Computed values

[ωB97X-V] an intermediate of the gas-phase ligand exchange MoOF4 + Al(C2H5)3 → MoO(C2H5)F3 + Al(C2H5)2F, singlet, with both the old and the new bonds: Hirshfeld partial charge summed over the first reactant's atoms = 0.04 e